Computed values

crystal & functional & remark & result \\
\hline
R-3c Ba3W2O9(11-23) on Fm-3m K2Se(110) & r2SCAN+rVV10 & - & separation work 0.57 J m⁻²; minimum distance across the interface d_min 2.58 Å; interface dipole potential step ΔV 0.50 eV \\
CdTe(001)/ScAl3 interface & r2SCAN with HSE06 band edges & this method failed its lab check & n-type barrier height 0.36 eV; p-type barrier height 0.89 eV \\